{"compound": "zero-bias junction of FE Hf₀.₅Zr₀.₅O₂(001) (Pca2_1) with Ti-terminated TiN(111) on both sides", "system": "8 cation planes thick, ordered alloy, rock-salt TiN strained to fit the film, abrupt single-domain model, polarization counted from cubic fluorite, with Nb in place of all the outermost cations and 1/2 O added for each outermost cation at its top interface", "method": "r2SCAN+rVV10", "remark": "not checked against measurements", "polarisation-induced change in mean electron barrier Δφ_n (both interfaces, up state minus down state) [eV]": 0.16, "energy asymmetry between the polar states, E(P_up) − E(P_down) [J m-2]": -0.46, "bias V_TE on the top electrode for degenerate ±P states (linear approximation) [V]": 0.47}
{"compound": "short-circuited Mo(110)/Pca2_1-Hf₀.₅Zr₀.₅O₂(001)/Mo(110) heterostructure", "system": "8-cation-layer film, cation-ordered, strained bcc Mo electrodes matching the film, abrupt single domain, cubic fluorite taken as zero polarization, Ti in place of Mo in the top electrode's first plane", "method": "r2SCAN+rVV10", "remark": "not checked against measurements; a band edge is near the Fermi level in r2SCAN+rVV10, so carriers may spill into the film; electrons in the film probably pin an interface's barrier", "polarisation-induced change in mean electron barrier Δφ_n (both interfaces, up state minus down state) [eV]": -0.46}
{"compound": "short-circuited Rh(111)/Hf₀.₅Zr₀.₅O₂(111)/Rh(111) capacitor with the film in the ferroelectric Pca2_1 phase", "system": "6 cation planes thick, ordered alloy, fcc Rh strained to fit the film, abrupt single-domain model, polarization counted from cubic fluorite, with 1/2 O removed and 1/2 F added for each outermost cation at its top interface", "method": "r2SCAN+rVV10", "remark": "not checked against measurements", "polarisation-induced change in mean electron barrier Δφ_n (both interfaces, up state minus down state) [eV]": 0.04, "energy asymmetry between the polar states, E(P_up) − E(P_down) [J m-2]": 0.04, "bias V_TE on the top electrode for degenerate ±P states (linear approximation) [V]": -0.06}
{"compound": "short-circuited Ru(0001)/wurtzite AlN(0001)/Ru(0001) capacitor", "system": "8 cation planes thick, hcp Ru strained to fit the film, abrupt single-domain model, with 1/3 H added for each outermost cation at its top interface", "method": "r2SCAN+rVV10", "remark": "not checked against measurements; sensitive to the k-mesh", "polarisation-induced change in mean electron barrier Δφ_n (both interfaces, up state minus down state) [eV]": -0.10}
{"compound": "zero-bias junction of FE Hf₀.₅Zr₀.₅O₂(001) (Pca2_1) with O-terminated RuO₂(100) on both sides", "system": "8 cation planes thick, ordered alloy, rutile RuO2 strained to fit the film, abrupt single-domain model, polarization counted from cubic fluorite, with 1/2 N added for each outermost cation at its top interface", "method": "PBEsol on r2SCAN+rVV10 geometries", "remark": "not checked against measurements; sensitive to spin", "polarisation-induced change in mean electron barrier Δφ_n (both interfaces, up state minus down state) [eV]": 0.73}
{"compound": "short-circuited Ru(0001)/Pca2_1-ZrO₂(111)/Ru(0001) heterostructure", "system": "6 cation planes thick, hcp Ru strained to fit the film, abrupt single-domain model, polarization counted from cubic fluorite, with 1/2 F added for each outermost cation at its top interface", "method": "PBEsol on r2SCAN+rVV10 geometries", "remark": "not checked against measurements; rough, as the potential in the film isn't linear", "polarisation-induced change in mean electron barrier Δφ_n (both interfaces, up state minus down state) [eV]": 0.04}
{"compound": "a shorted capacitor of polar (Pca21) Hf0.5Zr0.5O2 (001) on Ti-ended TiN(111) and under Au(111)", "system": "8 cation planes thick, ordered alloy, rock-salt TiN and fcc Au strained to fit the film, abrupt single-domain model, polarization counted from cubic fluorite", "method": "RPBE on r2SCAN+rVV10 geometries", "remark": "not checked against measurements; an electrode reconstructed", "polarisation-induced change in mean electron barrier Δφ_n (both interfaces, up state minus down state) [eV]": 0.93, "energy asymmetry between the polar states, E(P_up) − E(P_down) [J m-2]": -1.01}
{"compound": "a shorted capacitor of wurtzite Al0.67Sc0.33N (0001) between Mo(110) electrodes", "system": "8 cation planes thick, ordered alloy with zigzag chains of the rarer cation, bcc Mo strained to fit the film, abrupt single-domain model, with Ru in place of the metal of the electrode's first plane at its top interface", "method": "LDA on r2SCAN+rVV10 geometries", "remark": "not checked against measurements; an electrode reconstructed", "polarisation-induced change in mean electron barrier Δφ_n (both interfaces, up state minus down state) [eV]": -0.24, "energy asymmetry between the polar states, E(P_up) − E(P_down) [J m-2]": -0.82}
{"compound": "a shorted capacitor of polar (Pca21) Hf0.5Zr0.5O2 (111) between Pt(111) electrodes", "system": "6 cation planes thick, ordered alloy, fcc Pt strained to fit the film, abrupt single-domain model, polarization counted from cubic fluorite, with 1 O added for each outermost cation at its top interface", "method": "LDA on r2SCAN+rVV10 geometries", "remark": "not checked against measurements; an electrode reconstructed", "polarisation-induced change in mean electron barrier Δφ_n (both interfaces, up state minus down state) [eV]": 0.23}
{"compound": "a shorted capacitor of polar (Pca21) Hf0.5Zr0.5O2 (111) between Ru(0001) electrodes", "system": "6 cation planes thick, ordered alloy, hcp Ru strained to fit the film, abrupt single-domain model, polarization counted from cubic fluorite, with W in place of the metal of the electrode's first plane at its top interface", "method": "LDA on r2SCAN+rVV10 geometries", "remark": "not checked against measurements", "polarisation-induced change in mean electron barrier Δφ_n (both interfaces, up state minus down state) [eV]": -0.26, "energy asymmetry between the polar states, E(P_up) − E(P_down) [J m-2]": 0.03}
{"compound": "short-circuited metal-ferroelectric-metal capacitor with (001)-oriented Pca21 Hf₀.₅Zr₀.₅O₂ and RuAl(110) electrodes", "system": "8 cation planes thick, ordered alloy, CsCl-type RuAl strained to fit the film, abrupt single-domain model, polarization counted from cubic fluorite, with 1/2 O added for each outermost cation at its top interface", "method": "RPBE on r2SCAN+rVV10 geometries", "remark": "not checked against measurements", "polarisation-induced change in mean electron barrier Δφ_n (both interfaces, up state minus down state) [eV]": -0.03, "energy asymmetry between the polar states, E(P_up) − E(P_down) [J m-2]": -0.30}
{"compound": "short-circuited capacitor of tetragonal P4mm PbTiO₃(001) with VN(001) electrodes", "system": "16-cation-plane film ending in TiO₂ below and PbO above, B1 VN in-plane strained to match the film, abrupt monodomain model", "method": "LDA on r2SCAN+rVV10 geometries", "remark": "not checked against measurements; the electrode is strained by up to 5.3%; sensitive to spin; carriers spilled into the film in r2SCAN+rVV10, so barriers and fields reflect a pinned band edge, not the interface; electrons in the film probably pin an interface's barrier; sensitive to the k-mesh", "polarisation-induced change in mean electron barrier Δφ_n (both interfaces, up state minus down state) [eV]": 0.17}
{"compound": "(0001)-oriented wurtzite Al₀.₆₇Sc₀.₃₃N between short-circuited titanium-terminated TiN(111) electrodes", "system": "8 cation planes thick, ordered alloy with zigzag chains of the rarer cation, rock-salt TiN strained to fit the film, abrupt single-domain model, with Ta in place of the metal of the electrode's first plane at its top interface", "method": "RPBE on r2SCAN+rVV10 geometries", "remark": "not checked against measurements; the electrode is strained by up to 5.6%; an electrode reconstructed", "polarisation-induced change in mean electron barrier Δφ_n (both interfaces, up state minus down state) [eV]": -0.07, "energy asymmetry between the polar states, E(P_up) − E(P_down) [J m-2]": -0.71}
{"compound": "zero-bias junction of FE Hf₀.₅Zr₀.₅O₂(001) (Pca2_1) with O-terminated IrO₂(100) on both sides", "system": "8 cation planes thick, ordered alloy, rutile IrO2 strained to fit the film, abrupt single-domain model, polarization counted from cubic fluorite, with 1 O added for each outermost cation at its top interface", "method": "r2SCAN+rVV10", "remark": "not checked against measurements; carriers spilled into the film in r2SCAN+rVV10, so barriers and fields reflect a pinned band edge, not the interface", "polarisation-induced change in mean electron barrier Δφ_n (both interfaces, up state minus down state) [eV]": 1.56, "bias V_TE on the top electrode for degenerate ±P states (linear approximation) [V]": 0.98}